DFT results

Task: estimate the r2SCAN result for C on Si's site next to N on O's site in α-quartz SiO2 (P3221) (charge 0, C1 symmetry, atom: the defect's N, with 1 C and 1 Si as neighbours).
Answer: largest eigenvalue of the on-site force-constant matrix (all other atoms held fixed) 47.2 eV/Å², intermediate principal value of the onsite force-constant tensor Φii (all other atoms clamped) 12.6 eV/Å² and minimum principal value of the onsite force-constant tensor Φii (all other atoms clamped) 6.55 eV/Å²